DFT results

- CaHfCd6 (space group P4/mmm), -0.8% uniaxial strain along [100]: DFT-PBEsol electronic DOS in a window of about ±0.2 eV centered on the Fermi energy 0.578 states/eV per atom, strain energy per atom 0.561 meV/atom, σ (uniaxial, tension positive) -0.821 GPa